Computed values

crystal; symmetry; system; method; WF [eV]
(001) orthorhombic V₁₁Ir surface; Immm; t_film = 6.2 Å; vdW-DF-C09; 4.46
Ir3Ni7; C2/m; (110) surface, 10.4 Å film; r²SCAN+rVV10; 5.01
ZrTa2N; P4/nmm; (100) surface, 6.6 Å film; HSE; 3.63
(112̄0) rhombohedral Sc₄Pt₂CuZn surface; R3̄m; t_film = 6.9 Å; GGA-PBEsol; 3.68